Within HSE06 on r2SCAN+rVV10 geometries, I41/amd TiO2 (anatase) as a freestanding (112) slab 6 cation layers thick (double-sided HF adsorption, 1 per side per 29 Å² cell) (remark: not checked against measurements; these methods wrongly put other TiO2 phases below rutile) is found to have a relative energy (bulk P42/mnm rutile plus free HF at 0 K taken as zero) of -68.1 meV per cation and a parent-crystal energy referenced to the bulk P42/mnm rutile phase of -91.7 meV per cation.